DFT results

Within r2SCAN with a full core hole, the O atom (of those within 4 Å) whose 1s level changes most at an O vacancy (charge +2) in amorphous In-Ga mixed oxide with a molar In-to-Ga ratio of 1:2 (remark: such values missed their lab check; a learned potential made the glass; some sites include a lasting rearrangement of the glass) is found to have a 37-site average of the O K-edge NEXAFS centroid shift with respect to the same atom in the defect-free cell of -0.11 eV, a defect-induced shift of the O K-edge XAS centroid for the same atom (lowest of 37 sites) of -0.91 eV, a highest value over 37 sites of the oxygen K-edge X-ray absorption centroid shift, referenced to the same atom without the defect of 0.67 eV, a spread (1 s.d.) of the shift in the centre of gravity of the O K-edge absorption among 37 sites of 0.33 eV, a centroid shift of the O K-edge X-ray absorption, same atom with versus without the defect, mean over 8 sites bonded to 3 Ga of 0.03 eV and an average shift in the center of gravity of the O K-edge absorption relative to the same atom without the defect (5 sites with 2 In and 1 Ga nearest neighbors) of 0.04 eV.
Within r2SCAN with half a core hole, a hydroxyl's O at interstitial H (charge +1) in a-InGaZnO (In:Ga:Zn = 4:1:1) (remark: such values missed their lab check; a learned potential made the glass; some sites aren't minima in HSE06; some sites include a lasting rearrangement of the glass) is found to have a 30-site average of the O K-edge NEXAFS centroid shift with respect to the same atom in the defect-free cell of 1.46 eV, a defect-induced shift of the O K-edge XAS centroid for the same atom (lowest of 30 sites) of 1.05 eV, a highest value over 30 sites of the oxygen K-edge X-ray absorption centroid shift, referenced to the same atom without the defect of 1.80 eV, a spread (1 s.d.) of the shift in the centre of gravity of the O K-edge absorption among 30 sites of 0.19 eV, a centroid shift of the O K-edge X-ray absorption, same atom with versus without the defect, mean over 4 sites bonded to 2 In of 1.51 eV and an average shift in the center of gravity of the O K-edge absorption relative to the same atom without the defect (4 sites with 2 In and 1 Ga nearest neighbors) of 1.51 eV.
Within LAK with a full core hole on r2SCAN geometries, the O atom (of those within 4 Å) whose 1s level changes most at an O vacancy (charge +2) in a-InGaZnO (In:Ga:Zn = 1:3:2) (remark: such values missed their lab check; a learned potential made the glass; some sites include a lasting rearrangement of the glass) is found to have a 33-site average of the O K-edge NEXAFS centroid shift with respect to the same atom in the defect-free cell of -0.13 eV, a defect-induced shift of the O K-edge XAS centroid for the same atom (lowest of 33 sites) of -0.67 eV, a highest value over 33 sites of the oxygen K-edge X-ray absorption centroid shift, referenced to the same atom without the defect of 0.43 eV and a spread (1 s.d.) of the shift in the centre of gravity of the O K-edge absorption among 33 sites of 0.25 eV.
Within LAK with a full core hole on r2SCAN geometries, the O atom (of those within 4 Å) whose 1s level changes most at an O vacancy (charge +2) in amorphous InGaZnO4 (cooled at 3 K/ps) (remark: such values missed their lab check; a learned potential made the glass; some sites aren't minima in HSE06; some sites include a lasting rearrangement of the glass) is found to have a 38-site average of the O K-edge NEXAFS centroid shift with respect to the same atom in the defect-free cell of -0.10 eV, a defect-induced shift of the O K-edge XAS centroid for the same atom (lowest of 38 sites) of -0.56 eV, a highest value over 38 sites of the oxygen K-edge X-ray absorption centroid shift, referenced to the same atom without the defect of 0.22 eV, a spread (1 s.d.) of the shift in the centre of gravity of the O K-edge absorption among 38 sites of 0.19 eV, an average shift in the center of gravity of the O K-edge absorption relative to the same atom without the defect (4 sites with 2 In and 2 Ga nearest neighbors) of 0.02 eV and a per-atom defect-induced shift of the O K-edge centroid, averaged over the 5 O sites coordinated by 2 In, 1 Ga and 1 Zn of -0.15 eV.